Calculated properties

With PBEsol ΔSCF on r²SCAN+rVV10 geometries, we obtain for a surface Si atom (bonded to Cl and 2 Ge, and to Cl of the adsorbate; 1.1 Å below the adsorbate-free surface's top heavy atom) beside reacted Cl2 (split into 2 × Cl (on Si)) on (100)-oriented Si0.5Ge0.5 in the 2×1 dimer reconstruction with one chemisorbed Cl at every dimer atom (adsorption density 0.82 nm⁻²) (remark: one random arrangement of the alloy; other products may be lower) a core-level Si 2p3/2 binding energy (from the vacuum level of the adsorbate-free surface, calibrated to one measured line) of 106.74 eV and a core-level Si 2p3/2 binding-energy shift (relative to the substrate's own line) of 1.37 eV.